At the GGA-PBEsol level, the (001) surface of SrCuMnTe3 (space group P21/m) (9.0 Å film) shows a magnetization M of 0.67 μ_B/atom.

At the r2SCAN+rVV10 level, Ni<sub>2</sub>AgIn (space group P-3m1) (remark: doubtful: it includes the strain energy of another functional's geometry) shows an E<sub>form</sub> of 0.10 eV atom⁻¹.